DFT results

With DFT-r2SCAN, we obtain for substitutional Lu on the Hf site in ferroelectric orthorhombic HfO2 (ground-state structure at each charge state q) (remark: not checked against measurements) a lowest principal value of the elastic dipole (positive if it expands the crystal) (charge -1, Fermi level at the valence band top) of 4.7 eV, a middle principal value of the elastic dipole (positive if it expands the crystal) (charge -1, Fermi level at the valence band top) of 7.5 eV and a highest principal value of the elastic dipole (positive if it expands the crystal) (charge -1, Fermi level at the valence band top) of 9.9 eV. With DD-r2SCAN, we obtain for the C self-interstitial in 4H-SiC (ground-state structure at each charge state q) (remark: not checked against measurements) a lowest principal value of the elastic dipole (positive if it expands the crystal) (charge +1, Fermi level at the valence band top) of 7.7 eV, a middle principal value of the elastic dipole (positive if it expands the crystal) (charge +1, Fermi level at the valence band top) of 17.1 eV and a highest principal value of the elastic dipole (positive if it expands the crystal) (charge +1, Fermi level at the valence band top) of 27.2 eV.